Simulation summary

[rev-vdW-DF2] CH3OH adsorbed on Rh(211) precovered with 1.7 (EtCp) per nm², 1.78 nm² cell (remark: this method missed its lab check on clean surfaces; the clean surface's cell may differ in width): change in adsorption energy relative to the clean surface (positive = weaker binding) = 0.06 eV